{"compound": "bulk LaF3", "space_group": "P-3c1", "system": "etch reaction LaF3(s) + THF(g) → LaF3(THF)(g)", "method": "HSE06-D3(BJ)//r²SCAN+rVV10", "remark": "only r2SCAN+rVV10 has a lab check's verdict", "ΔE_overall per atom removed [eV]": 3.38}
{"compound": "bare W(110)", "system": "reaction C5HF6O2* + H2 → Hhfac + H* at a full inhibitor layer of hexafluoroacetylacetone (enol) (bound by Hhfac → C5HO2F6* + ½ H2; 2.0 per nm²), 1.48 nm² cell, gas at 10 Pa", "method": "transition-state theory on r²SCAN+rVV10", "remark": "this method missed its lab check on layers' densities and losses", "log10 of the backward rate constant (s⁻¹) at 250 °C": 8.8, "Arrhenius desorption energy E_des of the gaseous product, T = 250 °C [eV]": 3.39, "log10(A_des / s⁻¹) for the gaseous product at 250 °C": 19.9, "log10[k_des(product) (s⁻¹)] at 250 °C": -12.7, "log10 of the reactive sticking coefficient at 250 °C": -31.6}
{"compound": "an isolated pair of neutral C and Sc atoms", "system": "lowest electronic state found, relative to the separate atoms", "method": "scalar-relativistic MP2", "remark": "not checked against measurements", "interatomic potential at 0.8 Å [eV]": 61.65, "interatomic potential at 0.9 Å [eV]": 34.50, "interatomic potential at 1 Å [eV]": 18.82, "interatomic potential at 1.1 Å [eV]": 9.811, "interatomic potential at 1.2 Å [eV]": 4.534, "interatomic potential at 1.3 Å [eV]": 1.303}
{"compound": "a free-standing (100) film of 6 cation layers cut from polar orthorhombic (Pca21) Hf0.5Zr0.5O2", "system": "polar axis c, Hf and Zr in alternate planes, 2×1 cell, bare", "method": "r²SCAN+rVV10", "remark": "not checked against measurements", "γ_surf (mean of both faces) [J/m^2]": 1.87, "energy measured from that of the bulk P21/c monoclinic structure [meV per cation]": 533.7, "parent-crystal ΔE vs. bulk monoclinic (P21/c) [meV per cation]": 38.7, "vacuum level difference between the polar faces (positive minus negative) [eV]": -0.72}
{"compound": "wz-GaN with a cation-site Sc concentration of 25%", "system": "(0001) film, +1% epitaxial strain, one Ga₃₆Sc₁₂N₄₈ SQS supercell", "method": "r2SCAN meta-GGA", "remark": "not checked against measurements", "square of the thickness-mode electromechanical coupling factor k_t [%]": 9.2}
{"compound": "gas-phase reaction MoCl5 + HF → MoFCl4 + HCl", "method": "PBE0-D3(BJ)", "imaginary frequency of the transition state (absolute value) [cm^-1]": 640, "R_TS(F-H) for bond breaking [angstrom]": 1.208, "R_TS(Mo-Cl) for bond breaking [angstrom]": 2.597, "Cl-H distance of the forming bond at the TS [angstrom]": 1.492, "Mo-F distance of the forming bond at the TS [angstrom]": 2.055}
{"compound": "Lu-doped, O-deficient tetragonal Hf₀.₅Zr₀.₅O₂ (P42/nmc) with Lu on 12.5% of cation sites and compensating vacancies on 3.12% of O sites", "system": "zero external stress, random alloy modelled by one Hf₁₄Zr₁₄Lu₄O₆₂ SQS", "method": "r²SCAN+rVV10", "average Z*_Born(Lu) [e]": 3.92, "average Z*_Born(Hf) [e]": 5.24, "average Z*_Born(Zr) [e]": 5.37, "average Z*_Born(O) [e]": -2.65}
{"compound": "F_i in a-In-Zn-O (In:Zn = 5:1)", "system": "q = -1, fluoride, d(F–In) = 2.11 Å, 2.12 Å", "method": "r2SCAN meta-GGA", "remark": "a learned potential made the glass", "wavenumber of the highest harmonic normal mode of the defect in a frozen host [cm^-1]": 471, "Bader charge on that F atom [e]": -0.80}
{"compound": "bare Ru(0001) surface", "system": "reaction RuCpEt(CO)2 → C9H9O2Ru* + H* (by C-H scission; RuCpEt(CO)2 = dicarbonyl(cyclopentadienyl)(ethyl)ruthenium) at a full inhibitor layer of acetylacetone (enol) (bound by Hacac → C5H7O2* + ½ H2; 2.5 per nm²), less one molecule per cell,, supercell area of 1.57 nm²", "method": "rev-vdW-DF2//r²SCAN+rVV10", "remark": "not checked against measurements", "saddle-point energy relative to the isolated reactants [eV]": -0.31, "activation barrier relative to the adsorbed state [eV]": 0.43, "inhibitor-induced shift in transition-state energy (inhibited minus uninhibited surface, each at its best site) [eV]": 2.21, "energy of the adsorbed products relative to the separated reactants [eV]": -0.77}
{"compound": "gaseous hmds", "system": "name: bis(trimethylsilyl)aminyl radical", "method": "r²SCAN-D4//ωB97X-D3(BJ)", "remark": "this method's mean absolute error is over its lab check's limit", "EA_adiab [eV]": 2.45}
{"compound": "reaction of aqueous HF plus H₃O⁺ that breaks the Zr–N bond in a Zr(OH)₃-NH₂ cluster representing the oxidized surface of zirconium nitride", "system": "3 additional explicit water molecules, 1 M preassociated etchant, incoming ligand binds to the metal first", "method": "ωB97M-V/SMD//B3LYP-D4", "remark": "this method missed its lab check; includes the metal's uptake of water; the metal may hold too few waters", "electronic energy of the pre-reaction complex with respect to the separated reactants [kJ/mol]": -214.3, "electronic energy of the first saddle point (Zr–F bond formation) measured from the separated reactants [kJ/mol]": -191.2, "relative electronic energy of the intermediate with the bond uncleaved and a new ligand other than water at the metal center (separated reactants = 0) [kJ/mol]": -256.4, "E_el(TS2, Zr–N cleavage) − E_el(separated reactants) [kJ/mol]": -219.3, "electronic energy of the post-reactive complex measured from the reactants at infinite separation [kJ/mol]": -261.6}
{"compound": "elementary step SiHCH₃* → SiCH₃* + H* on the Si-terminated (210) surface of TiSi (cell with b < c < a)", "method": "harmonic transition-state theory on optB88-vdW//rev-vdW-DF2", "remark": "the same calculation in rev-vdW-DF2 missed its lab check on barriers", "log10(k_f/s⁻¹) at 200 °C": 7.6, "log10(k_f/s⁻¹) at 300 °C": 8.7, "log10(k_f/s⁻¹) at 400 °C": 9.4, "log10 of the backward rate constant in site⁻¹ s⁻¹ at 300 °C and unit coverages": 12.3}
{"compound": "gaseous c-C4H2F6", "system": "name: 1,1,2,2,3,3-hexafluorocyclobutane", "method": "binary-encounter-Bethe (BEB) theory on Hartree-Fock orbitals with an ωB97M-V threshold", "remark": "not checked against measurements; its ionization threshold is unsure", "total electron-impact ionization cross section at 12 eV [Å²]": 0.00517, "total electron-impact ionization cross section at 15 eV [Å²]": 0.182, "total electron-impact ionization cross section at 20 eV [Å²]": 0.991, "total electron-impact ionization cross section at 30 eV [Å²]": 4.28, "total electron-impact ionization cross section at 50 eV [Å²]": 8.52, "total electron-impact ionization cross section at 70 eV [Å²]": 10.5}
{"compound": "Rh vacancy on Rh-terminated Pnma Rh2Si(100)", "system": "ideal bulk truncation, energetically most favorable termination", "method": "RPBE", "remark": "the same calculation in r2SCAN missed its lab check on pure metals' adatoms; a lower form of the defect may exist", "hopping barrier along [010] [eV]": 0.49, "effective diffusion barrier along [010], formation energy plus migration barrier, stoichiometric crystal at 300 °C [eV]": 0.79}
{"compound": "Y,Ti-codoped polar orthorhombic (Pca2_1) ZrO₂ with Y on 12.5% and Ti on 6.25% of the cation sites and compensating vacancies on 3.12% of the O sites", "system": "fully relaxed, one Zr₂₆Y₄Ti₂O₆₂ special quasirandom structure (SQS), single-domain, x_1 along the long axis and x_3 along P, with P referenced to fluorite", "method": "r²SCAN+rVV10", "remark": "not checked against measurements; the polar phase is strongly distorted", "stress-form piezoelectric constant (e33) [C m⁻²]": -0.60, "stress-form piezoelectric constant (e31) [C m⁻²]": -0.46, "stress-form piezoelectric constant (e32) [C m⁻²]": -0.64, "stress-form piezoelectric constant (e15) [C m⁻²]": 0.02, "stress-form piezoelectric constant (e24) [C m⁻²]": 0.82}
{"compound": "aq. reaction producing SiBr(OH)(SiH₃)₂ + SiH₃Br from Br₂ + Si(OH)(SiH₃)₃", "system": "un-ionized molecules at 1 M in pure water, without explicit solvation", "method": "LC-ωPBE-D3(BJ)/SMD//B3LYP-D4", "remark": "checked against only a few measurements", "G(products) − G(reactants) at 25 °C [kJ/mol]": -290.4}
{"compound": "amorphous Al2O3 with 7.2 OH per nm²", "system": "F atom (bonded to Al of the surface; accepting an H bond from O) of reacted F2 (split into 2 × F (on Al)), coverage 0.90 per nm²", "method": "r²SCAN on r²SCAN+rVV10 geometries", "remark": "one small patch, and a learned potential made the glass; the surface is metastable, as it has a lower form; other products may be lower", "ground-state QTAIM charge of F [e]": -0.84, "F Bader charge (core-hole state, incl. hole charge) [e]": 0.00, "core-hole-induced increase in the adsorbate's Bader electron count (overestimates CT)": 0.13}
{"compound": "β-Si3N4(0001) with 6.0 OH and 6.0 NH per nm²", "system": "reaction O-H* + HfCl4 → O-HfCl3* + HCl, 1.50 nm² cell, gas at 10 Pa", "method": "transition-state theory on HSE06-D3(BJ)//r²SCAN+rVV10", "remark": "r2SCAN+rVV10 missed its lab check on sticking probabilities; a lower path may exist; includes a surface proton's move; the slab has a lower form", "activation energy for reaction out of the adsorbed state from the Arrhenius equation at 250 °C [eV]": 1.63, "log10 of the surface reaction rate constant relative to the adsorbed state, k in s⁻¹, T = 250 °C": -3.4}
{"compound": "bare TiN(100)", "system": "reaction Ru(dmbd)(CO)3 → Ru(dmbd)(CO)2* + CO* (Ru(dmbd)(CO)3 = tricarbonyl(2,3-dimethylbutadiene)ruthenium) at a full inhibitor layer of butanal (bound by butanal → C4H7O* + ½ H2; 5.6 per nm²), less one molecule per cell,, 1.78 nm² cell, gas at 10 Pa", "method": "transition-state theory on r²SCAN+rVV10", "remark": "not checked against measurements; a higher saddle may lie on the way; a spectator ligand has slipped on or left its metal; from a constrained structure, not a true saddle; its electronic state is in doubt; with estimated vibrations", "activation energy for reaction out of the adsorbed state from the Arrhenius equation at 250 °C [eV]": 1.96, "log10 of the prefactor of the reaction from the adsorbed state in s⁻¹ at 250 °C": 11.8, "log10 of the surface reaction rate constant relative to the adsorbed state, k in s⁻¹, T = 250 °C": -7.1, "log10 of the gross forward rate per site in s⁻¹ at 250 °C, not corrected for the reverse reaction": -16.4}
{"compound": "NiSi", "space_group": "Pnma", "system": "suspended (010)-oriented film, 1.84 nm in thickness,, 11 layers of atoms, upper face decorated with ordered oxygen adatoms at an areal density of 3.5 nm⁻²", "method": "r2SCAN meta-GGA", "remark": "this method missed its lab check on elements' work functions", "work function Φ averaged over both faces [eV]": 4.93}
{"compound": "a shorted capacitor of polar (Pca21) Hf0.5Zr0.5O2 (111) between Ru(0001) electrodes", "system": "6 cation planes thick, ordered alloy, hcp Ru strained to fit the film, abrupt single-domain model, polarization counted from cubic fluorite, with 1/2 F added for each outermost cation at its top interface, polarized toward the top interface", "method": "PBEsol on r²SCAN+rVV10 geometries", "remark": "not checked against measurements", "electron barrier shift ΔΦ_e at the upper interface (nonstoichiometric minus stoichiometric) [eV]": 0.09}
{"compound": "coherent rutile TiO₂/SnO₂ multilayer with periodic (101) stacking", "system": "Pc phase at zero stress, repeating sequence of 1 and 1 cation layers, referred to the undistorted rutile axes", "method": "GGA-PBEsol", "remark": "not checked against measurements; undoped rutile TiO2 comes out much too soft", "average Ti polar off-centering along a [angstrom]": 0.130, "average polar displacement of Ti along b [angstrom]": 0.000, "c component of the average Ti polar displacement [angstrom]": 0.061}
{"compound": "H-elimination step cyclo[CCCH₂CH₂CCHCH₂CH₂]* → cyclo[CCCH₂CH₂CHCCH₂CH]* + H* on an Ir(211) slab", "method": "optB88-vdW//rev-vdW-DF2", "remark": "the same calculation in rev-vdW-DF2 missed its lab check", "forward barrier E_a,fwd, referenced to the adsorbed reactant [eV]": 0.83}
{"compound": "amorphous InGaZnO4 of low density (5.53 g/cm³)", "system": "Zn atom (neighbours O at 1.98, 2.03 and 2.09 Å; H at 1.71 Å; nearest metal Zn at 3.02 Å; 1.71 Å from the defect) at an O vacancy holding one H (charge -1; as H on metal; the missing O was bonded to 1 In, 1 Ga and 1 Zn; nearest metals Zn at 1.8 Å, In at 2.4 Å, Ga at 2.8 Å, In at 2.9 Å and Zn at 3.0 Å)", "method": "HSE06 on r²SCAN geometries", "remark": "such values missed their lab check; a learned potential made the glass; metals trap two of the electrons, and in HSE06 such forms are almost never as stable as charge +1; includes a lasting rearrangement of the glass", "electric quadrupole interaction constant C_Q(⁶⁷Zn) [MHz]": 14.8, "asymmetry η_Q of the quadrupole coupling tensor": 0.82}